DFT results

Calculations on Ba4Sn11IrO16 [P1] with DFT-HSE06 yield a calculated bandgap energy of 2.13 eV.